* P-4m2 InAlP2 doped with 1.4×10²¹ cm⁻³ Si (12.5% of the In sites), ordered alloy supercell, periodic charge-neutral doping, pristine r2SCAN lattice constants, SOC not included: HSE06 on r2SCAN geometries (remark: this method missed its lab check; the sampled k-points may miss some valleys) m*_opt (electrons) 0.432 m_0, ωp (unscreened) 2.08 eV
* AlN (P63mc) with O on 1.39% of the N sites (6.7×10²⁰ cm⁻³), periodic array of neutral dopants, at the undoped r2SCAN lattice, no spin-orbit coupling: TASK on r2SCAN geometries (remark: the same calculation in HSE06 missed its lab check; the sampled k-points may miss some valleys) m*_opt (electrons) 0.580 m_0, ωp (unscreened) 1.26 eV
* heavily doped AlP (F-43m) with 3.12% substitution of P by Te ([Te] = 7.6×10²⁰ cm⁻³), periodic neutral impurities, r2SCAN lattice of the undoped host, spin-orbit coupling neglected: TASK on r2SCAN geometries (remark: the same calculation in HSE06 missed its lab check) m*_opt (electrons) 0.390 m_0, ωp (unscreened) 1.64 eV
* AlSb (F-43m) with a substitutional selenium concentration of 1.1×10²¹ cm⁻³ (6.25% of the antimony sublattice), non-SOC calculation, ordered array of charge-neutral dopants, undoped r2SCAN+rVV10 cell parameters: DFT-r2SCAN (remark: the same calculation in HSE06 missed its lab check; the mass is rough, as the band is strongly mixed; the sampled k-points may miss some valleys) m*_opt (electrons) 0.450 m_0, ωp (unscreened) 1.81 eV
* Zn2SnO4 (P4122) doped with 3.1×10^21 cm^-3 Ta on Sn sites (25% substitution), periodic neutral impurities, r2SCAN lattice of the undoped host, spin-orbit coupling neglected: LAK on r2SCAN geometries (remark: the same calculation in HSE06 missed its lab check; the mass is rough, as the band is strongly mixed) m*_opt (electrons) 0.748 m_0, ωp (unscreened) 2.39 eV
* P-4m2 InAlP2 doped with 1.4×10^21 cm^-3 S on P sites (6.25% substitution), ordered alloy supercell, periodic charge-neutral doping, pristine r2SCAN lattice constants, SOC not included: HSE06 on r2SCAN geometries (remark: this method missed its lab check; the sampled k-points may miss some valleys) m*_opt (electrons) 0.423 m_0, ωp (unscreened) 2.11 eV